Computed values

Compound & Case & Method & Remark & Result \\
\hline
(100) TB in β-Ga$_{2}$O$_{3}$ & - & PBEsol & not checked against measurements & grain boundary formation energy 0.009 J/m^2 \\
asymmetric 48.2° grain boundary (5 -7 1)/(-1 -1 1) (Σ15) in CsCl-type NiAl & - & RPBE & not checked against measurements & GBE 1.07 J/m^2 \\
the Σ7 (321)[-111] symmetric tilt grain boundary in fcc Cu & - & PBEsol & the same calculation in r2SCAN missed its lab check & grain boundary formation energy 0.993 J/m^2 \\
Σ31 (51-60) twin boundary in WC-type TaN & - & RPBE & not checked against measurements; a lower structure may exist & grain boundary formation energy 2.169 J/m^2 \\
asymmetric 33.6° grain boundary (-2 -13 5)/(-3 -3 2) (Σ33) in fcc Au & - & PBEsol & not checked against measurements & GBE 0.6 J/m^2 \\
asymmetric (-1 3 -2)/(-1 0 1) grain boundary of C54 TiSi$_{2}$ with 82° misorientation & axes chosen with a < b < c & PBEsol & not checked against measurements; a lower structure may exist & GBE 1.03 J/m^2 \\
Σ3 (111)[1-10] symmetric tilt grain boundary in rock-salt TaC & - & RPBE & not checked against measurements; sensitive to the k-points & grain boundary formation energy 0.218 J/m^2 \\
the asymmetric 92° grain boundary (1 1 1)/(-1 5 -4) in C49 ZrSi2 & - & RPBE & not checked against measurements; a lower structure may exist & GBE 1.15 J/m^2 \\
[1-100](11-26) STGB of hcp Ru & - & PBEsol & the same calculation in r2SCAN missed its lab check & grain boundary formation energy 2.030 J/m^2 \\
Σ83 (735)[11-2] symmetric tilt grain boundary in bcc W & - & PBEsol & the same calculation in r2SCAN missed its lab check & grain boundary formation energy 2.629 J/m^2 \\
symmetric tilt grain boundary (338)[1-10] of C11b-type MoSi$_{2}$ & - & r2SCAN & not checked against measurements & GBE 2.381 J/m^2; area-normalised excess volume 0.40 Å \\
the Σ21 (4-21)[11-2] symmetric tilt grain boundary in rock-salt MgO & - & PBEsol & not checked against measurements & grain boundary formation energy 2.254 J/m^2 \\